Computed values

compound	case	method	remark	result
OH-terminated amorphous Al$_{2}$O$_{3}$ (restructured, HF uptake of 1.8 molecules nm⁻²)	cell area 1.11 nm²	r²SCAN+rVV10	a rebuilt layer, which a real surface needn't reach; one patch of a glass that a learned potential made	mean Bader charge before the modification (surface Al bonded to 2 F of the added atoms) 2.57 e; mean Bader charge after the modification (surface Al bonded to 2 F of the added atoms) 2.60 e; mean length of the intact back bonds to O before the modification (surface Al bonded to 2 F of the added atoms) 1.834 Å; mean length of the intact back bonds to O after the modification (surface Al bonded to 2 F of the added atoms) 1.795 Å
hydroxylated (0001) surface of wurtzite ZnO, bearing 5.6 bridging OH per nm², after uptake of 0.9 HCl per nm²	cell area 1.08 nm²	r²SCAN+rVV10	a rebuilt layer, which a real surface needn't reach; the polar slab has an unscreened field	mean Bader charge before the modification (surface O bonded to 1 H of the added atoms) -1.25 e; mean Bader charge after the modification (surface O bonded to 1 H of the added atoms) -1.27 e; mean length of the intact back bonds to Zn before the modification (surface O bonded to 1 H of the added atoms) 2.091 Å; mean length of the intact back bonds to Zn after the modification (surface O bonded to 1 H of the added atoms) 2.010 Å
initially clean monoclinic ZrO$_{2}$(-111) with 1.5 HCl per nm² adsorbed	cell area 1.33 nm²	r²SCAN+rVV10	-	mean Bader charge before the modification (surface O bonded to 1 H of the added atoms) -1.21 e; mean Bader charge after the modification (surface O bonded to 1 H of the added atoms) -1.28 e; mean length of the intact back bonds to Zr before the modification (surface O bonded to 1 H of the added atoms) 1.979 Å; mean length of the intact back bonds to Zr after the modification (surface O bonded to 1 H of the added atoms) 2.186 Å
initially bare amorphous InGaZnO4, after adsorbing 6.0 HBr per nm²	1.16 nm² cell	r²SCAN+rVV10	a rebuilt layer, which a real surface needn't reach; one patch of a glass that a learned potential made	mean Bader charge before the modification (surface Ga bonded to 1 Br of the added atoms) 1.92 e; mean Bader charge after the modification (surface Ga bonded to 1 Br of the added atoms) 1.82 e; mean length of the intact back bonds to O before the modification (surface Ga bonded to 1 Br of the added atoms) 1.859 Å; mean length of the intact back bonds to O after the modification (surface Ga bonded to 1 Br of the added atoms) 1.867 Å
initially clean monoclinic HfO$_{2}$(-111) with 1.5 × 10¹⁴ O atoms per cm² replaced, each by 2 Cl atoms	cell area 1.31 nm²	r²SCAN+rVV10	-	mean Bader charge before the modification (surface Hf bonded to 1 Cl of the added atoms) 2.69 e; mean Bader charge after the modification (surface Hf bonded to 1 Cl of the added atoms) 2.69 e; mean length of the intact back bonds to O before the modification (surface Hf bonded to 1 Cl of the added atoms) 2.153 Å; mean length of the intact back bonds to O after the modification (surface Hf bonded to 1 Cl of the added atoms) 2.141 Å
reconstruction of the clean β-phase Si$_{3}$N$_{4}$ (0001) face, with 0.7 N removed per nm² and 3 F put in place of each	cell area 1.50 nm²	r²SCAN+rVV10	a rebuilt layer, which a real surface needn't reach	mean Bader charge before the modification (surface Si bonded to 1 F of the added atoms) 3.07 e; mean Bader charge after the modification (surface Si bonded to 1 F of the added atoms) 3.25 e; mean length of the intact back bonds to N before the modification (surface Si bonded to 1 F of the added atoms) 1.767 Å; mean length of the intact back bonds to N after the modification (surface Si bonded to 1 F of the added atoms) 1.730 Å
bare Al(111) following fluorine adsorption, 29.0 × 10¹⁴ cm⁻² F added	cell area 0.83 nm²	r²SCAN+rVV10	a rebuilt layer, which a real surface needn't reach	mean Bader charge before the modification (lifted surface Al bonded to 6 F of the added atoms) 0.01 e; mean Bader charge after the modification (lifted surface Al bonded to 6 F of the added atoms) 2.64 e; mean length of the intact back bonds to Al before the modification (lifted surface Al bonded to 6 F of the added atoms) 2.820 Å; mean length of the intact back bonds to Al after the modification (lifted surface Al bonded to 6 F of the added atoms) 2.820 Å
Br-exchanged Si(110):H (one H per top Si atom) with 7.2 H per nm² converted to Br	cell area 1.25 nm²	r²SCAN+rVV10	a rebuilt layer, which a real surface needn't reach	mean Bader charge before the modification (surface Si bonded to 1 Br of the added atoms) 0.67 e; mean Bader charge after the modification (surface Si bonded to 1 Br of the added atoms) 0.63 e; mean length of the intact back bonds to Si before the modification (surface Si bonded to 1 Br of the added atoms) 2.345 Å; mean length of the intact back bonds to Si after the modification (surface Si bonded to 1 Br of the added atoms) 2.355 Å
AlN(10-10), with one F on each top Al and one H on each top N, after adsorbing 6.5 HF per nm²	cell area 0.93 nm²	r²SCAN+rVV10	a rebuilt layer, which a real surface needn't reach	mean Bader charge before the modification (lifted surface N bonded to 2 H of the added atoms) -2.09 e; mean Bader charge after the modification (lifted surface N bonded to 2 H of the added atoms) -1.24 e; mean length of the intact back bonds to Al before the modification (lifted surface N bonded to 2 H of the added atoms) 1.893 Å; mean length of the intact back bonds to Al after the modification (lifted surface N bonded to 2 H of the added atoms) 2.034 Å
OH-terminated MgO(111) (initial bridging hydroxyl density 13.1 nm⁻²) with HF adsorbed at a coverage of 6.6 nm⁻²	cell area 0.92 nm²	r²SCAN+rVV10	a rebuilt layer, which a real surface needn't reach	mean Bader charge before the modification (lifted surface O bonded to 1 H of the added atoms) -1.43 e; mean Bader charge after the modification (lifted surface O bonded to 1 H of the added atoms) -1.24 e
reconstructed fluorinated β-Ga$_{2}$O$_{3}$(010) with terminal and bridging F after adsorption of 4.4 HF/nm²	cell area 1.37 nm²	r²SCAN+rVV10	a rebuilt layer, which a real surface needn't reach	mean Bader charge before the modification (surface Ga bonded to 1 F of the added atoms) 2.07 e; mean Bader charge after the modification (surface Ga bonded to 1 F of the added atoms) 2.12 e; mean length of the intact back bonds to F, O before the modification (surface Ga bonded to 1 F of the added atoms) 1.950 Å; mean length of the intact back bonds to F, O after the modification (surface Ga bonded to 1 F of the added atoms) 1.952 Å
initially bare TiN(100), after adsorbing 1.4 F per nm²	0.71 nm² cell	r²SCAN+rVV10	-	mean Bader charge before the modification (surface Ti bonded to 1 F of the added atoms) 1.84 e; mean Bader charge after the modification (surface Ti bonded to 1 F of the added atoms) 2.07 e; mean length of the intact back bonds to N before the modification (surface Ti bonded to 1 F of the added atoms) 2.092 Å; mean length of the intact back bonds to N after the modification (surface Ti bonded to 1 F of the added atoms) 2.161 Å